DFT results

Crystal	Symmetry	Theory	Elastic modulus C13 [GPa]	Elastic modulus C33 [GPa]	Elastic modulus C44 [GPa]	Largest single-site spin moment (m_max) [Bohr magnetons]	νH	Polycrystalline longitudinal sound velocity [km s⁻¹]
CuFe2Rh3	P-3m1	PBEsol	138.6	383.0	58.43	3.175	0.359	5.466